Calculated properties

La4IrS3 (space group I4/mmm) / r2SCAN+rVV10 / lightness (L*) 60 / CIE 1976 a* coordinate 14 / b* (CIELAB color) -5 / chroma C* 15
BaCa2Au2 (space group Cmc21) / DFT-r2SCAN / lightness (L*) 87 / CIE 1976 a* coordinate -4 / b* (CIELAB color) 12 / chroma C* 13
Ir3Ge2P2 (space group P21/c) / DFT-r2SCAN / lightness (L*) 74 / CIE 1976 a* coordinate 0.00 / b* (CIELAB color) -1 / chroma C* 1
Ni2RhSe4 (space group P-1) / DFT-r2SCAN / lightness (L*) 77 / CIE 1976 a* coordinate -1 / b* (CIELAB color) 3 / chroma C* 3
Sr3Ir4Ge4 (space group I-43m) / DFT-r2SCAN / lightness (L*) 70 / CIE 1976 a* coordinate -5 / b* (CIELAB color) 7 / chroma C* 8
NbCrMnGa (space group F-43m) / DFT-r2SCAN / lightness (L*) 80 / CIE 1976 a* coordinate -1 / b* (CIELAB color) -2 / chroma C* 2
YNbSn (space group P4/nmm) / DFT-r2SCAN / lightness (L*) 77 / CIE 1976 a* coordinate -3 / b* (CIELAB color) -2 / chroma C* 4
Nb2VIr9 (space group P4/mmm) / DFT-r2SCAN / lightness (L*) 84 / CIE 1976 a* coordinate 1 / b* (CIELAB color) 0.00 / chroma C* 1
Hf2TaBi (space group P4/mmm) / DFT-r2SCAN / lightness (L*) 76 / CIE 1976 a* coordinate 3 / b* (CIELAB color) 1 / chroma C* 4
Zr3Co2Ir (space group Cmmm) / DFT-r2SCAN / lightness (L*) 74 / CIE 1976 a* coordinate 0.00 / b* (CIELAB color) -1 / chroma C* 1
ZrPdAl5 (space group P4/mmm) / DFT-r2SCAN / lightness (L*) 76 / CIE 1976 a* coordinate 0.00 / b* (CIELAB color) 2 / chroma C* 2
KYCuSe3 (space group P21/m) / r2SCAN+rVV10 / lightness (L*) 43 / CIE 1976 a* coordinate 8 / b* (CIELAB color) -11 / chroma C* 13
Sc3N2S (space group P-3m1) / DFT-r2SCAN / lightness (L*) 48 / CIE 1976 a* coordinate 14 / b* (CIELAB color) -4 / chroma C* 15
La2Au3ZnIn4 (space group P-4m2) / DFT-r2SCAN / lightness (L*) 77 / CIE 1976 a* coordinate 4 / b* (CIELAB color) 4 / chroma C* 6
NbCoNiRh (space group Pmmm) / DFT-r2SCAN / lightness (L*) 85 / CIE 1976 a* coordinate 0.00 / b* (CIELAB color) -1 / chroma C* 1
Mg7In6 (space group R-3m) / DFT-r2SCAN / lightness (L*) 95 / CIE 1976 a* coordinate 0.00 / b* (CIELAB color) 0.00 / chroma C* 0.00
SrLaAgZn (space group F-43m) / DFT-r2SCAN / lightness (L*) 82 / CIE 1976 a* coordinate -15 / b* (CIELAB color) 20 / chroma C* 25
ErMo2Al4 (space group I4/mmm) / DFT-r2SCAN / lightness (L*) 75 / CIE 1976 a* coordinate 4 / b* (CIELAB color) 2 / chroma C* 5
Ba5In5Si (space group P-6m2) / DFT-r2SCAN / lightness (L*) 78 / CIE 1976 a* coordinate 2 / b* (CIELAB color) 2 / chroma C* 3
YPdSi3 (space group P2/m) / DFT-r2SCAN / lightness (L*) 76 / CIE 1976 a* coordinate 1 / b* (CIELAB color) 0.00 / chroma C* 1
Zr2Fe2Al (space group Cmmm) / DFT-r2SCAN / lightness (L*) 81 / CIE 1976 a* coordinate -2 / b* (CIELAB color) 5 / chroma C* 5
ordered Hf0.75Zr0.25Rh (space group R-3m) / DFT-r2SCAN / lightness (L*) 77 / CIE 1976 a* coordinate 3 / b* (CIELAB color) 20 / chroma C* 20
VIrGe (space group P-6m2) / DFT-r2SCAN / lightness (L*) 77 / CIE 1976 a* coordinate 3 / b* (CIELAB color) -5 / chroma C* 6
Nb2PTe2 (space group R-3m) / r2SCAN+rVV10 / lightness (L*) 76 / CIE 1976 a* coordinate -4 / b* (CIELAB color) 5 / chroma C* 7
MgPtZn (space group Imma) / DFT-r2SCAN / lightness (L*) 83 / CIE 1976 a* coordinate 0.00 / b* (CIELAB color) 9 / chroma C* 9
CaSc2Zr3N6 (space group C2/m) / DFT-r2SCAN / lightness (L*) 33 / CIE 1976 a* coordinate 23 / b* (CIELAB color) -29 / chroma C* 38
YMgAl (space group P63/mmc) / DFT-r2SCAN / lightness (L*) 80 / CIE 1976 a* coordinate 2 / b* (CIELAB color) -2 / chroma C* 3
Ca2Ir4GeAs3 (space group P-4m2) / DFT-r2SCAN / lightness (L*) 76 / CIE 1976 a* coordinate 0.00 / b* (CIELAB color) 10 / chroma C* 10
Zr3Ru2RhGa3 (space group P-62m) / DFT-r2SCAN / lightness (L*) 76 / CIE 1976 a* coordinate -3 / b* (CIELAB color) -4 / chroma C* 5
Mg2PdAg (space group Fm-3m) / DFT-r2SCAN / lightness (L*) 86 / CIE 1976 a* coordinate 16 / b* (CIELAB color) 9 / chroma C* 18
La6Si2AsI3 (space group C2/m) / r2SCAN+rVV10 / lightness (L*) 58 / CIE 1976 a* coordinate 1 / b* (CIELAB color) -9 / chroma C* 9
BaPd2GaAl2 (space group Cmcm) / DFT-r2SCAN / lightness (L*) 79 / CIE 1976 a* coordinate -2 / b* (CIELAB color) 4 / chroma C* 4